DFT results

At the r2SCAN level, Co3ZnGa2 [P4/mmm] shows a density of states within about 0.4 eV of the Fermi level of 0.445 states/eV per atom.